With r2SCAN+U, we obtain for CoF₂ (cobalt difluoride) in P4₂/mnm, No. 136 a calculated minimum direct band gap of 3.87 eV. With DFT-PBE, we obtain for Ga₂TiO₅ in Cmcm, No. 63 a net magnetization of 0.0 μ_B/atom.